We ran r2SCAN on As4 Hf2 Rh4 Ti1 (Pm, #6) and found that its Hf 5d PDOS at EF (states/eV/Hf atom) is 0.62, its Ti 3d PDOS at EF (states/eV/Ti atom) is 1.35, its Rh 4d PDOS at EF (states/eV/Rh atom) is 0.81, its As 4s PDOS at EF (states/eV/As atom) is 0.026 and its As 4p PDOS at EF (states/eV/As atom) is 0.35. When As1 Bi1 Hg1 (R3m, #160) is calculated with r2SCAN+rVV10, the bulk modulus is 21 GPa. When B8 Ta3 V1 (P6/mmm, #191) is calculated with r2SCAN, the ⟨V_Bader⟩(Ta) is 11.2 Å3, the ⟨V_Bader⟩(V) is 8.2 Å3 and the ⟨V_Bader⟩(B) is 7.9 Å3. When Sc3 Zn1 (P6_3/mmc, #194) is calculated with r2SCAN, the mean atomic volume is 21 Å3/atom. When Ba1 Dy2 Ni1 O5 (Immm, #71) is calculated with r2SCAN, the mean Ni spin moment together with the spin it induces in its surroundings is 1.9 μ_B. We ran r2SCAN+rVV10 on La5 P1 Te5 (C2/m, #12) and found that its imaginary part of the dielectric constant due to interband transitions at 0.5 eV is 2.8, its imaginary part of the dielectric constant due to interband transitions at 0.75 eV is 5.7, its imaginary part of the dielectric constant due to interband transitions at 1 eV is 4.2, its imaginary part of the dielectric constant due to interband transitions at 1.25 eV is 1.7, its imaginary part of the dielectric constant due to interband transitions at 1.5 eV is 0.90 and its imaginary part of the dielectric constant due to interband transitions at 2 eV is 2.3. We ran r2SCAN on B1 Ca2 N3 Sr1 (P4/mmm, #123) and found that its strontium electric field gradient (Vzz) is 15.0 ×10²¹ V/m², its strontium electric field gradient (EFG) asymmetry parameter is 0.00, its unsigned quadrupole coupling constant (QCC) of Sr is 110 MHz, its Sr NQR frequency ν_NQR (highest line) is 18.4 MHz, its calcium electric field gradient (Vzz) is -0.20 ×10²¹ V/m² and its calcium electric field gradient (EFG) asymmetry parameter is 0.00. When SrGeN2 (Pbca) is calculated with r2SCAN shifted to the HSE06 gap, the refractive index na at 589 nm is 2.29, the refractive index at 589 nm for light polarized along b is 2.28 and the refractive index n in the crystallographic c direction at λ = 589 nm is 2.32. We ran HSE06 on ZnUO4 (zinc uranate) (Cmmm, #65) and found that its calculated band gap is 3.7 eV. When Br5 In2 V1 (Fmm2, #42) is calculated with r2SCAN+U+rVV10 shifted to the HSE06 gap, the refractive index na at 589 nm is 2.24, the refractive index at 589 nm for light polarized along b is 2.16 and the refractive index n in the crystallographic c direction at λ = 589 nm is 2.17. We ran r2SCAN+rVV10 on La1 Te4 Y2 (Cmcm, #63) and found that its 5d-projected electron count per La site in the occupied bands is 1.9, its 4f-projected electron count per La site in the occupied bands is 0.2, its barycentre of the filled part of the La 4f band referenced to the Fermi energy is -2.45 eV, its 4d-projected electron count per Y site in the occupied bands is 2.0, its 5s-projected electron count per Te site in the occupied bands is 1.7 and its barycentre of the filled part of the Te 5s band referenced to the Fermi energy is -12.30 eV. When Ga1 La1 Rh1 Y1 (Amm2, #38) is calculated with r2SCAN, the bulk modulus is 73 GPa. We ran r2SCAN on Ba1 O8 Ru2 (C2/m, #12) and found that its ⟨q_Bader⟩(Ba) is 1.72 e, its ⟨q_Bader⟩(Ru) is 2.26 e and its ⟨q_Bader⟩(O) is -0.78 e. When C10H12Br2O2 (P-1) is calculated with r2SCAN+rVV10, the conduction-band density-of-states effective mass is 5.3 mₑ, the conduction-band effective DOS at 300 K is 3e+20 cm^-3, the energy difference between the first and second conduction bands is 0.02 eV, the effective mass of a hole (m*h) is 3.6 mₑ, the hole density-of-states effective mass is 3.2 mₑ and the valence band effective density of states Nv at 300 K is 1.4e+20 cm^-3. We ran r2SCAN on Co1 Y2 Zn16 (R3m, #160) and found that its 4d-projected electron count per Y site in the occupied bands is 3.0, its barycentre of the filled part of the Y 4d band referenced to the Fermi energy is -2.05 eV, its 3d-projected electron count per Co site in the occupied bands is 8.0, its barycentre of the filled part of the Co 3d band referenced to the Fermi energy is -2.01 eV, its 3d-projected electron count per Zn site in the occupied bands is 10 and its barycentre of the filled part of the Zn 3d band referenced to the Fermi energy is -7.69 eV. When Ag1 K1 P1 Rb1 (P2_1/m, #11) is calculated with r2SCAN+rVV10, the mean atomic volume is 29 Å3/atom. We ran r2SCAN+U on V3O3(PO4) (R3m) and found that its Pugh's ratio B/G is 3.52, its longitudinal speed of sound is 7.52 km/s, its shear wave velocity is 3.41 km/s, its mean sound speed is 3.85 km/s, its Debye temperature TD is 505 K and its amorphous limit of the lattice thermal conductivity is 1.5 W/(m·K). When Au2 La3 Ru1 (Cmmm, #65) is calculated with r2SCAN, the ωp is 3.74 eV, the vF,rms is 4.58 ×10⁵ m/s, the ρ0 × λ is 17.0 ×10⁻¹⁶ Ω m², the ωp,min is 3.52 eV, the max. plasma freq. is 3.90 eV and the ρ × λ (best axis) is 16.3 ×10⁻¹⁶ Ω m². We ran r2SCAN on As2 Sc1 Y2 (P4/mbm, #127) and found that its barycentre of the filled part of the As 4p band referenced to the Fermi energy is -3.44 eV. When Ga3 Mn4 V2 (P-3m1, #164) is calculated with r2SCAN, the heat of formation is -0.3 eV per atom. When As3 Cu1 Ir4 La2 (P-4m2, #115) is calculated with r2SCAN, the dNN(Ir–As) is 2.40 Å, the dNN(Ir–Cu) is 2.48 Å and the dNN(La–Ir) is 3.21 Å. When Ga4 Pt1 Rh1 Sr2 (Amm2, #38) is calculated with r2SCAN, the 11 component of the elastic stiffness tensor in Voigt notation is 94.0 GPa, the 12 component of the elastic stiffness tensor in Voigt notation is 75.7 GPa, the 13 component of the elastic stiffness tensor in Voigt notation is 34.6 GPa, the 22 component of the elastic stiffness tensor in Voigt notation is 129 GPa, the 23 component of the elastic stiffness tensor in Voigt notation is 33.1 GPa and the 33 component of the elastic stiffness tensor in Voigt notation is 81.2 GPa. When Ag2GaAl3 (P63/mmc) is calculated with r2SCAN, the λ_dip (reflectance) is 440 nm and the minimum reflectance of the dip is 78 %. We ran r2SCAN on Ag1 Ni1 Te1 (F-43m, #216) and found that its Ag 4d PDOS at EF (states/eV/Ag atom) is 0.11, its Ni 3d PDOS at EF (states/eV/Ni atom) is 0.89, its Te 5s PDOS at EF (states/eV/Te atom) is 0.038 and its Te 5p PDOS at EF (states/eV/Te atom) is 0.55. When Co2 Cr1 Ge1 (P4/mmm, #123) is calculated with r2SCAN, the 4p-projected electron count per Ge site in the occupied bands is 3.0 and the barycentre of the filled part of the Ge 4p band referenced to the Fermi energy is -4.62 eV. We ran r2SCAN+rVV10 on Cs1 Ge1 S2 Se1 Tl1 (C2/m, #12) and found that its ⟨q_Bader⟩(Cs) is 0.82 e, its ⟨q_Bader⟩(Tl) is 0.58 e, its ⟨q_Bader⟩(Ge) is 1.30 e, its ⟨q_Bader⟩(Se) is -0.82 e and its ⟨q_Bader⟩(S) is -0.94 e. We ran r2SCAN on Al1 Ir1 Ru1 V1 (F-43m, #216) and found that its real relative permittivity (n² − k²) at 633 nm is 22 and its imaginary permittivity ε″ at 633 nm is 33. When C7H15NO3 (P2_1, #4) is calculated with HSE06, the calculated lowest direct bandgap is 6.87 eV and the calculated electronic band gap Eg with SOC included is 6.86 eV. When Ag2 Ba3 Sb4 Zn2 (P-3m1, #164) is calculated with r2SCAN+rVV10, the 11 component of the elastic stiffness tensor in Voigt notation is 95.4 GPa, the 12 component of the elastic stiffness tensor in Voigt notation is 32.7 GPa, the 13 component of the elastic stiffness tensor in Voigt notation is 25.1 GPa, the 33 component of the elastic stiffness tensor in Voigt notation is 66.0 GPa, the 44 component of the elastic stiffness tensor in Voigt notation is 19.2 GPa and the 14 component of the elastic stiffness tensor in Voigt notation is -5.4 GPa. We ran r2SCAN on Cu2 Mo1 O4 (Fddd, #70) and found that its ⟨q_Bader⟩(Cu) is 0.76 e, its ⟨q_Bader⟩(Mo) is 2.67 e and its ⟨q_Bader⟩(O) is -1.05 e. We ran r2SCAN+rVV10 shifted to the HSE06 gap on C4H14N3O12S2Tb (P-1) and found that its refractive index at 589 nm for light polarized at 10° to b is 1.64, its refractive index at 589 nm for light polarized almost perpendicular to the bc plane is 1.65 and its refractive index n for 589 nm light polarised at 26° to the c axis is 1.67. When NiPt2 (P-3m1) is calculated with r2SCAN, the density of states at the Fermi level with spin-orbit coupling is 0.51 per eV per atom and the E_coh with spin-orbit coupling is 5.07 eV per atom.